First-principles data

DFT (r2SCAN) gives a dilute Au impurity in MgZr5N6 [C2/m] a heat of solution of Au of 3.47 eV, a heat of solution of Au at saturation of 3.47 eV and a change of volume by one atom of Au of 4.9 Å³.
DFT (r2SCAN) gives a dilute Au impurity in YHfN2 [R-3m] a heat of solution of Au of 3.37 eV, a heat of solution of Au at saturation of 3.70 eV and a change of volume by one atom of Au of 1.9 Å³.